We ran harmonic transition-state theory on rev-vdW-DF2 on the reaction HBr* + O* → OH* + Br* on Mo(111) (remark: this method missed its lab check on barriers) and found that its 200 °C forward rate constant per site at unit coverages, log10(k/s⁻¹) is 12.2, its 300 °C forward rate constant per site at unit coverages, log10(k/s⁻¹) is 12.2, its 400 °C forward rate constant per site at unit coverages, log10(k/s⁻¹) is 12.3 and its log10 of the reverse rate constant in s⁻¹ at 300 °C, per site at unit coverages is -3.1.

We ran harmonic transition-state theory on rev-vdW-DF2 on the reaction MoBr* + H* → Mo* + HBr* on Mo/N-terminated β-Mo2N(001) (remark: this method missed its lab check on barriers; the program warned about an electronic state; probably too high; no saddle, and the path may rise further) and found that its 200 °C forward rate constant per site at unit coverages, log10(k/s⁻¹) is -13.7, its 300 °C forward rate constant per site at unit coverages, log10(k/s⁻¹) is -8.8, its 400 °C forward rate constant per site at unit coverages, log10(k/s⁻¹) is -5.4 and its log10 of the reverse rate constant in s⁻¹ at 300 °C, per site at unit coverages is 11.7.

When the reaction AlH(iPr-amd)* → Al(iPr-amd)* + H* on Co(0001) (iPr-amd: N,N'-diisopropylacetamidinate) is calculated with harmonic transition-state theory on RPBE//rev-vdW-DF2, the log10(k_f/s⁻¹) at 200 °C is 11.0, the log10(k_f/s⁻¹) at 300 °C is 11.4, the log10(k_f/s⁻¹) at 400 °C is 11.6 and the log10 of the reverse rate constant in s⁻¹ at 300 °C, per site at unit coverages is -13.7.

When the reaction cyclo[CCCHCHCH]* → CCHCHCHC* on Sc/Si-terminated ScSi(010) (axes c < a < b) is calculated with harmonic transition-state theory on RPBE//rev-vdW-DF2, the log10(k_f/s⁻¹) at 200 °C is 2.2, the log10(k_f/s⁻¹) at 300 °C is 4.1, the log10(k_f/s⁻¹) at 400 °C is 5.4 and the log10 of the reverse rate coefficient in s⁻¹ at 300 °C is 9.1.

We ran harmonic transition-state theory on r2SCAN+rVV10//rev-vdW-DF2 on the fragmentation of adsorbed SiCl3CH3 into CH3 and SiCl3 adspecies on Si-terminated TiSi2(111), Strukturbericht C54 (remark: the same calculation in rev-vdW-DF2 missed its lab check on barriers) and found that its log10(k_f/s⁻¹) at 200 °C is -12.8, its log10(k_f/s⁻¹) at 300 °C is -8.3, its log10(k_f/s⁻¹) at 400 °C is -5.1, its log10 of the reverse rate constant in s⁻¹ at 300 °C, per site at unit coverages is -9.0 and its log10 of the reaction probability per gas-surface collision at 300 °C is -21.3.

When the reaction CuO(Cp)* → Cu(Cp)* + O* on Cu(111) is calculated with harmonic transition-state theory on optB88-vdW//rev-vdW-DF2 (remark: the same calculation in rev-vdW-DF2 missed its lab check on barriers; the saddle has no imaginary mode on a rigid slab), the log10(k_f/s⁻¹) at 200 °C is 8.9, the log10(k_f/s⁻¹) at 300 °C is 9.5, the log10(k_f/s⁻¹) at 400 °C is 9.9 and the log10 of the reverse rate constant in s⁻¹ at 300 °C, per site at unit coverages is 10.6.

When the reaction Ru(C6H6)(chd)* → Ru(chd)* + C6H6* on Ru(10-15) (chd: 1,3-cyclohexadiene) is calculated with harmonic transition-state theory on rev-vdW-DF2 (remark: this method missed its lab check on barriers; no saddle, as the path falls straight to the products), the log10(k_f/s⁻¹) at 200 °C is 12.2, the log10(k_f/s⁻¹) at 300 °C is 12.4, the log10(k_f/s⁻¹) at 400 °C is 12.5, the log10 of the reverse rate constant in s⁻¹ at 300 °C, per site at unit coverages is -4.8 and the log10 of the reaction probability per gas-surface collision at 300 °C is 0.0.

We ran harmonic transition-state theory on rev-vdW-DF2 on the reaction SiCl* → Cl* + Si* on Si-terminated Mo5Si3(110) (remark: this method missed its lab check on barriers; the saddle is mainly another motion than the bond's breaking) and found that its log10(k_f/s⁻¹) at 200 °C is 2.8, its log10(k_f/s⁻¹) at 300 °C is 4.6, its log10(k_f/s⁻¹) at 400 °C is 5.8 and its log10 of the reverse rate constant in s⁻¹ at 300 °C, per site at unit coverages is 3.7.

We ran harmonic transition-state theory on RPBE//rev-vdW-DF2 on surface decomposition of TaBr5* to TaBr4* + Br* on the Al termination of Al3Ta(110) (remark: the program warned about an electronic state) and found that its log10(k_f/s⁻¹) at 200 °C is 10.3, its log10(k_f/s⁻¹) at 300 °C is 10.6, its log10(k_f/s⁻¹) at 400 °C is 10.9, its log10 of the reverse rate constant in s⁻¹ at 300 °C, per site at unit coverages is -0.1 and its log10 of the reaction probability per gas-surface collision at 300 °C is -0.1.

We ran harmonic transition-state theory on rev-vdW-DF2 on the reaction Ti(CH3)CpCl2* + H* → TiCpCl2* + CH4* on Al-terminated γ-TiAl(110) (remark: this method missed its lab check on barriers; the barrier may be far too high, as the path may not begin at the reactant's lowest pose) and found that its 200 °C forward rate constant per site at unit coverages, log10(k/s⁻¹) is -2.9, its 300 °C forward rate constant per site at unit coverages, log10(k/s⁻¹) is -0.1, its 400 °C forward rate constant per site at unit coverages, log10(k/s⁻¹) is 2.0 and its log10 of the reverse rate constant in s⁻¹ at 300 °C, per site at unit coverages is -8.0.

We ran harmonic transition-state theory on r2SCAN+rVV10//rev-vdW-DF2 on the loss of one B atom from adsorbed BBB to the Al/Co-terminated CoAl(110) surface, leaving B2* and B* (remark: the same calculation in rev-vdW-DF2 missed its lab check on barriers; the saddle has no imaginary mode on a rigid slab; the slab's lower magnetic state isn't used) and found that its log10(k_f/s⁻¹) at 200 °C is 0.6, its log10(k_f/s⁻¹) at 300 °C is 2.7 and its log10(k_f/s⁻¹) at 400 °C is 4.1.

When the reaction CH3NH* → CH2NH* + H* on W(110) is calculated with harmonic transition-state theory on RPBE//rev-vdW-DF2, the log10(k_f/s⁻¹) at 200 °C is 5.9, the log10(k_f/s⁻¹) at 300 °C is 7.0, the log10(k_f/s⁻¹) at 400 °C is 7.9 and the log10 of the reverse rate constant in s⁻¹ at 300 °C, per site at unit coverages is 1.8.

We ran harmonic transition-state theory on optB88-vdW//rev-vdW-DF2 on the reaction TiI4* + H* → TiI3* + HI* on the N/Ti-terminated TiN(100) surface (remark: the same calculation in rev-vdW-DF2 missed its lab check on barriers; an adsorbed state has a lower form, perhaps behind a barrier; a lower path, on which other bonds change too, may exist; DFT didn't follow the whole path) and found that its 200 °C forward rate constant per site at unit coverages, log10(k/s⁻¹) is 6.3, its 300 °C forward rate constant per site at unit coverages, log10(k/s⁻¹) is 7.3 and its 400 °C forward rate constant per site at unit coverages, log10(k/s⁻¹) is 7.9.

We ran harmonic transition-state theory on RPBE//rev-vdW-DF2 on the reaction MoH2Cp2* → MoH2(cyclo[CCHCHCHCH])(Cp)* + H* on Si-terminated tetragonal MoSi2(112) (remark: the surface itself rearranges; the barrier may be too low, as DFT didn't follow the whole path; a much lower path may exist) and found that its log10(k_f/s⁻¹) at 200 °C is -3.1, its log10(k_f/s⁻¹) at 300 °C is -0.4, its log10(k_f/s⁻¹) at 400 °C is 1.5, its log10 of the reverse rate constant in s⁻¹ at 300 °C, per site at unit coverages is -6.1 and its log10 of the reaction probability per gas-surface collision at 300 °C is -17.5.

We ran harmonic transition-state theory on optB88-vdW//rev-vdW-DF2 on the reaction CH4* → CH3* + H* on Si-terminated tetragonal WSi2(112) (remark: the same calculation in rev-vdW-DF2 missed its lab check on barriers) and found that its log10(k_f/s⁻¹) at 200 °C is -4.7, its log10(k_f/s⁻¹) at 300 °C is -2.1, its log10(k_f/s⁻¹) at 400 °C is -0.3, its log10 of the reverse rate constant in s⁻¹ at 300 °C, per site at unit coverages is -7.4 and its log10 of the reaction probability per gas-surface collision at 300 °C is -13.1.

When the reaction Al(C2H5)(EtCp)* → Al(C2H5)* + (EtCp)* on Al/Ir-terminated IrAl(110) is calculated with harmonic transition-state theory on optB88-vdW//rev-vdW-DF2 (remark: the same calculation in rev-vdW-DF2 missed its lab check on barriers), the log10(k_f/s⁻¹) at 200 °C is 10.0, the log10(k_f/s⁻¹) at 300 °C is 10.7, the log10(k_f/s⁻¹) at 400 °C is 11.1 and the log10 of the reverse rate constant in s⁻¹ at 300 °C, per site at unit coverages is 8.4.

When the reaction RhCl(CO)2* + H* → Rh(CO)2* + HCl* on Rh(111) precovered with 6.0 H per nm² (slab cell with a surface area of 1.01 nm²) is calculated with harmonic transition-state theory on RPBE//rev-vdW-DF2 (remark: only an estimate, as no saddle converged; may be too fast, as any rise to the separated fragments isn't counted), the 200 °C forward rate constant per site at unit coverages, log10(k/s⁻¹) is 3.5, the 300 °C forward rate constant per site at unit coverages, log10(k/s⁻¹) is 5.5 and the 400 °C forward rate constant per site at unit coverages, log10(k/s⁻¹) is 7.0.

We ran harmonic transition-state theory on optB88-vdW//rev-vdW-DF2 on CHCHO(ads) → HCO(ads) + CH(ads) on Ir(111) (remark: the same calculation in rev-vdW-DF2 missed its lab check on barriers) and found that its log10(k_f/s⁻¹) at 200 °C is 6.1, its log10(k_f/s⁻¹) at 300 °C is 7.3, its log10(k_f/s⁻¹) at 400 °C is 8.1 and its log10 of the reverse rate constant in s⁻¹ at 300 °C, per site at unit coverages is 3.4.

We ran harmonic transition-state theory on r2SCAN+rVV10//rev-vdW-DF2 on the surface step NH3* + Br* ⟶ NH2* + HBr* on TaSi2(10-12) terminated by Si (remark: the same calculation in rev-vdW-DF2 missed its lab check on barriers) and found that its 200 °C forward rate constant per site at unit coverages, log10(k/s⁻¹) is -1.0, its 300 °C forward rate constant per site at unit coverages, log10(k/s⁻¹) is 1.5, its 400 °C forward rate constant per site at unit coverages, log10(k/s⁻¹) is 3.2 and its log10 of the reverse rate constant in s⁻¹ at 300 °C, per site at unit coverages is 7.8.

When the surface reaction OSiO* → SiO* + O* on the Ni-terminated δ-Ni2Si(100) surface (axes b < a < c) is calculated with harmonic transition-state theory on optB88-vdW//rev-vdW-DF2 (remark: the same calculation in rev-vdW-DF2 missed its lab check on barriers), the log10(k_f/s⁻¹) at 200 °C is 5.8, the log10(k_f/s⁻¹) at 300 °C is 7.1, the log10(k_f/s⁻¹) at 400 °C is 8.0 and the log10 of the reverse rate constant in s⁻¹ at 300 °C, per site at unit coverages is 10.6.

We ran harmonic transition-state theory on rev-vdW-DF2 on the reaction Pt(acac)* + H* → Pt* + Hacac* on Pt(111) (Hacac: acetylacetone (enol), acac: acetylacetonate) (remark: this method missed its lab check on barriers; the saddle is only one stage's, and another may be higher; DFT didn't follow the whole path) and found that its 200 °C forward rate constant per site at unit coverages, log10(k/s⁻¹) is 4.8, its 300 °C forward rate constant per site at unit coverages, log10(k/s⁻¹) is 5.9, its 400 °C forward rate constant per site at unit coverages, log10(k/s⁻¹) is 6.7 and its log10 of the reverse rate constant in s⁻¹ at 300 °C, per site at unit coverages is 11.0.

When the reaction SiI4* → SiI3* + I* on Si-terminated CoSi2(111) is calculated with harmonic transition-state theory on RPBE//rev-vdW-DF2 (remark: the reactant is unbound in this method, so this means little), the log10(k_f/s⁻¹) at 200 °C is 9.2, the log10(k_f/s⁻¹) at 300 °C is 9.8 and the log10(k_f/s⁻¹) at 400 °C is 10.3.

We ran harmonic transition-state theory on RPBE//rev-vdW-DF2 on the reaction Pt(CH2)(CH3)* → Pt(CH3)* + CH2* on Si-terminated PtSi(011) (axes b < a < c) and found that its log10(k_f/s⁻¹) at 200 °C is 8.4, its log10(k_f/s⁻¹) at 300 °C is 9.2, its log10(k_f/s⁻¹) at 400 °C is 9.7 and its log10 of the reverse rate constant in s⁻¹ at 300 °C, per site at unit coverages is 9.1.

We ran harmonic transition-state theory on RPBE//rev-vdW-DF2 on the reaction AlH2(N(CH3)3)* → AlH(N(CH3)3)* + H* on Al-terminated Al3Ti(110) and found that its log10(k_f/s⁻¹) at 200 °C is 8.3, its log10(k_f/s⁻¹) at 300 °C is 9.2, its log10(k_f/s⁻¹) at 400 °C is 9.8 and its log10 of the reverse rate constant in s⁻¹ at 300 °C, per site at unit coverages is 10.9.

When SiCl2N(CH3)2* → N(CH3)2* + SiCl2* over the Si-terminated (011) facet of RhSi (MnP-type structure, b < a < c) is calculated with harmonic transition-state theory on RPBE//rev-vdW-DF2, the log10(k_f/s⁻¹) at 200 °C is 9.4, the log10(k_f/s⁻¹) at 300 °C is 10.1, the log10(k_f/s⁻¹) at 400 °C is 10.5 and the log10 of the reverse rate constant in s⁻¹ at 300 °C, per site at unit coverages is 7.3.

When the elementary step SiClI2* → SiClI* + I* on the Ru/Si-terminated (110) surface of RuSi in the CsCl structure type is calculated with harmonic transition-state theory on optB88-vdW//rev-vdW-DF2 (remark: the same calculation in rev-vdW-DF2 missed its lab check on barriers), the log10(k_f/s⁻¹) at 200 °C is 7.4, the log10(k_f/s⁻¹) at 300 °C is 8.3, the log10(k_f/s⁻¹) at 400 °C is 8.9 and the log10 of the reverse rate constant in s⁻¹ at 300 °C, per site at unit coverages is 8.8.

When the reaction between adsorbed NH2 and one oxygen adatom yielding surface-bound NH and OH on the Si-terminated (011) face of IrSi (axes chosen so that b < a < c) is calculated with harmonic transition-state theory on optB88-vdW//rev-vdW-DF2 (remark: the same calculation in rev-vdW-DF2 missed its lab check on barriers; a lower minimum lies just before the saddle), the 200 °C forward rate constant per site at unit coverages, log10(k/s⁻¹) is 11.5, the 300 °C forward rate constant per site at unit coverages, log10(k/s⁻¹) is 11.5 and the 400 °C forward rate constant per site at unit coverages, log10(k/s⁻¹) is 11.6.

We ran harmonic transition-state theory on RPBE//rev-vdW-DF2 on the reaction SiHCl3* → SiCl3* + H* on Co/Si-terminated CoSi(100) (remark: a pose with a barely broken bond is lower; it probably has a faster way to split; an earlier saddle may be higher; further bonds break past the saddle) and found that its log10(k_f/s⁻¹) at 200 °C is 12.9, its log10(k_f/s⁻¹) at 300 °C is 12.9 and its log10(k_f/s⁻¹) at 400 °C is 12.9.

When AlH(CH3)2* + ScCl3* -> AlH(CH3)2Cl* + ScCl2* on Al/Sc-terminated Al3Sc (111) is calculated with harmonic transition-state theory on optB88-vdW//rev-vdW-DF2 (remark: the same calculation in rev-vdW-DF2 missed its lab check on barriers; the saddle has no imaginary mode on a rigid slab), the 200 °C forward rate constant per site at unit coverages, log10(k/s⁻¹) is 1.8, the 300 °C forward rate constant per site at unit coverages, log10(k/s⁻¹) is 3.8, the 400 °C forward rate constant per site at unit coverages, log10(k/s⁻¹) is 5.3 and the log10 of the reverse rate constant in s⁻¹ at 300 °C, per site at unit coverages is 9.9.

When CH3N(C)CH3* → N(CH3)2* + C* on Al/Ni-terminated NiAl(110) is calculated with harmonic transition-state theory on r2SCAN+rVV10//rev-vdW-DF2 (remark: the same calculation in rev-vdW-DF2 missed its lab check on barriers), the log10(k_f/s⁻¹) at 200 °C is 1.6, the log10(k_f/s⁻¹) at 300 °C is 3.4, the log10(k_f/s⁻¹) at 400 °C is 4.6 and the log10 of the reverse rate constant in s⁻¹ at 300 °C, per site at unit coverages is 6.4.

We ran harmonic transition-state theory on r2SCAN+rVV10//rev-vdW-DF2 on the reaction Rh(CH3)(CO)2* → Rh(CO)2* + CH3* on Al/Rh-terminated RhAl(110) (remark: the same calculation in rev-vdW-DF2 missed its lab check on barriers) and found that its log10(k_f/s⁻¹) at 200 °C is 8.4, its log10(k_f/s⁻¹) at 300 °C is 9.1, its log10(k_f/s⁻¹) at 400 °C is 9.5 and its log10 of the reverse rate constant in s⁻¹ at 300 °C, per site at unit coverages is 4.7.

We ran harmonic transition-state theory on RPBE//rev-vdW-DF2 on the reaction Cu(cyclo[CCH2CH2CHCHCH2CH2CH])* → Cu* + cyclo[CCH2CH2CHCHCH2CH2CH]* on Al-terminated θ-CuAl2(001) (remark: the surface itself rearranges; the saddle has no imaginary mode on a rigid slab) and found that its log10(k_f/s⁻¹) at 200 °C is 9.4, its log10(k_f/s⁻¹) at 300 °C is 10.0, its log10(k_f/s⁻¹) at 400 °C is 10.5 and its log10 of the reverse rate constant in s⁻¹ at 300 °C, per site at unit coverages is 9.4.